Simulation summary

We ran transition-state theory on HSE06-D3(BJ)//r2SCAN+rVV10 on the reaction O-[C3H7Cl2Si]* + HfCl4 → O-HfCl3* + [C3H7Cl2Si]Cl* at a full inhibitor layer of trichloro(propyl)silane (bound by Si(nPr)Cl3 + H* → SiC3H7Cl2* + HCl; 2.5 per nm²), less one molecule per cell, on OH-terminated amorphous HfO$_2$ (6.7 OH nm⁻²) (at a gas pressure of 10 Pa, in a 1.19 nm² simulation cell) (remark: not checked against measurements; an unconfirmed saddle; one patch of a glass that a learned potential made; the product can fall back, so it assumes a further step that takes 1 s; with estimated vibrations) and found that its log10 of the site-normalised net rate (s⁻¹) at 150 °C, parallel reactions not considered is -16.5, its log10 of the site-normalised net rate (s⁻¹) at 250 °C, parallel reactions not considered is -13.3 and its log10 of the site-normalised net rate (s⁻¹) at 350 °C, parallel reactions not considered is -11.2.
When the reaction Ru(tmm)(CO)3 → Ru(tmm)(CO)2* + CO (Ru(tmm)(CO)3 = tricarbonyl(trimethylenemethane)ruthenium) at a full inhibitor layer of (dimethylamino)trimethylsilane (bound by SiMe3(NMe2) + H* → SiC3H9* + C2H7N; 2.8 per nm²) on hydroxylated w-ZnO(0001) with 5.6 bridging OH nm⁻² (at a gas pressure of 10 Pa, in a 1.44 nm² simulation cell) is calculated with transition-state theory on HSE06-D3(BJ)//r2SCAN+rVV10 (remark: not checked against measurements; a structure isn't fully relaxed; from a constrained structure, not a true saddle; the polar slab has an unscreened field; with estimated vibrations), the log10 of the rate constant from the adsorbed state in s⁻¹ at 250 °C is -19.6.
When the reaction BuPO3H2* → BuPO3H2 at a full inhibitor layer of butylphosphonic acid (bound by BuPO3H2 + OH* → PC4H10O3* + H2O; 3.4 per nm²) on amorphous MoO$_3$ with 4.1 OH/nm² (model of the native oxide on Mo) (1.46 nm² of surface per supercell) is calculated with optB88-vdW//r2SCAN+rVV10 (remark: r2SCAN+rVV10 missed its lab check on layers' densities and losses; one patch of a glass that a learned potential made), the E$_{rxn}$, separated final state is 2.41 eV.
We ran transition-state theory on r2SCAN+rVV10 on the reaction [C11H19O2]* + Mo(CO)6 → [C11H19O2]Mo(CO)5* + CO at a full inhibitor layer of 2,2,6,6-tetramethyl-3,5-heptanedione (enol) (bound by Hthd → C11H19O2* + ½ H2; 1.7 per nm²), less one molecule per cell, on clean TiN(100) surface (at a gas pressure of 10 Pa, in a 1.78 nm² simulation cell) (remark: not checked against measurements; a lower path may exist; from a constrained structure, not a true saddle; its electronic state is in doubt; with estimated vibrations) and found that its k$_B$ T² d ln k/dT for the reaction from the adsorbed state at 250 °C is 3.95 eV, its log10 of the attempt frequency for reaction from the adsorbed state in s⁻¹ at 250 °C is 13.1, its log10 of the rate constant from the adsorbed state in s⁻¹ at 250 °C is -25.0 and its log10 of the fraction of impinging molecules that react at 250 °C is -27.8.